We ran r²SCAN+rVV10 on zinc blende Al0.67Sc0.33N with La on 12.5% of the cation sites (stress-free, one quasi-random Al26Sc16La6N48 cell) (remark: not checked against measurements) and found that its energy relative to the wurtzite phase is 120.8 meV per formula unit.
When one H2O molecule on free-standing monolayer 1H-WS2 with two S vacancies, one in each face and as close as they can be (in the van der Waals well) is calculated with HSE06-D3(BJ) on r²SCAN+rVV10 geometries (remark: the molecule can also react with the sheet), the computed band gap at Γ for a periodic sheet of 79 atoms is 1.80 eV.
We ran r²SCAN on r²SCAN+rVV10 geometries on a W atom (in F4W; bonded to 4 F, and to 2 O of the surface) of the adsorbed product of the step O-H* + O-WF5* → (O)2WF4* + HF (earlier: WF6 binds at O-H and loses F as HF) on amorphous SiO2 with 4.1 OH per nm² (coverage 0.69 per nm²) (remark: one small patch, and a learned potential made the glass; the surface is metastable, as it has a lower form; the product may have lower forms; less sure, as electrons probably drifted into a level that the hole pulls down) and found that its Q<sub>Bader</sub> of W (final state, incl. core-hole charge) is 3.15 e and its Bader electrons gained by the adsorbate upon core-hole creation (overestimates the charge transfer) is 0.66.
We ran PBE0-D3(BJ) on gaseous SiH3F and found that its d_Si-F is 1.60 Å and its d_Si-H is 1.48 Å.
When the etch reaction HfF4(s) + CH3OH(g) → HfF3(OCH3)(g) + HF(g) of bulk solid phase of HfF<sub>4</sub> (space group C2/c) is calculated with RPBE//r²SCAN+rVV10 (remark: only r2SCAN+rVV10 has a lab check's verdict), the ΔE<sub>rxn</sub> per atom removed (overall reaction) is 0.90 eV.
When trifluoroacetylacetone (enol) adsorbed on Ru(0001), with a quarter layer of O in hcp hollows (2×2) (intact molecule, surface coverage 0.99 nm^-2) is calculated with r²SCAN+rVV10 (remark: not checked against measurements), the adsorption energy E<sub>ads</sub> (negative = exothermic) is -1.49 eV.
When a vacant N site near the interface of SiO<sub>2</sub> on Si<sub>3</sub>N<sub>4</sub> (site in the amorphous Si<sub>3</sub>N<sub>4</sub> film, 4.6 Å off interface 1, CN = 3 (Si)) is calculated with TASK (remark: one site in one model; the same calculation in HSE06 missed its lab check), the disproportionation energy U_eff for 2 D^q → D^(q+1) + D^(q−1), q = -1 is -0.11 eV.
When a Ge vacancy in rutile GeO<sub>2</sub> (space group P4<sub>2</sub>/mnm) (charge -1, spin 1/2, about Cs symmetry, nucleus: Ge with 6 O at 1.73 to 2.03 Å, 2.86 Å from the atom with the most spin) is calculated with HSE06 (remark: the state is in doubt), the ⁷³Ge quadrupolar coupling constant is 49.8 MHz, the quadrupole asymmetry parameter is 0.17, the spin density integrated over the atom's Voronoi cell is -0.002 electrons, the s-orbital spin population in the atom's PAW sphere is -0.001 electrons and the integrated p spin density inside the atomic PAW sphere is -0.002 electrons.
We ran rev-vdW-DF2 on solid Ru(C5H4Me)2 (molecular crystal, SG P21/c, 4 f.u./primitive cell, hypothetical packing modeled on the Fe analog) (remark: this method missed its lab check on differences between like compounds) and found that its change in zero-point vibrational energy (ZPVE) upon sublimation is -3.0 kJ mol⁻¹.
When the gas-phase dissociation HfF3(OH) → HfF3 + OH is calculated with PBE0-D3(BJ)//ωB97X-D3(BJ) (remark: not checked against measurements), the bond dissociation energy D_0 is 5.61 eV.
When substitutional F at the Sc site 2.6 Å below the Al/Sc-terminated Al<sub>3</sub>Sc(111) surface (F moves off-site on relaxation) is calculated with rev-vdW-DF2, the vertical position of F above the clean surface's outermost atoms is -1.88 Å, the deviation of the fluorine atom from the regular lattice position is 1.60 Å, the r(F–nearest Al) is 1.97 Å, the Bader effective charge of F is -1.07 e and the greatest distance moved by a host atom is 0.18 Å.
When an O atom (bonded to 3 In and 1 Zn; 3.38 Å from the defect) at an O vacancy (charge 0; the missing O was bonded to 2 Ga and 1 Zn; nearest metals Ga at 1.5 Å, Ga at 1.6 Å, Zn at 1.9 Å, Zn at 3.1 Å and Ga at 3.7 Å) in amorphous InGaZnO4 of low density (5.24 g/cm³) is calculated with LAK on r²SCAN geometries (remark: such values missed their lab check; a learned potential made the glass; the sign means little, as η is near 1), the ¹⁷O NMR quadrupolar coupling parameter C_Q is -2.30 MHz.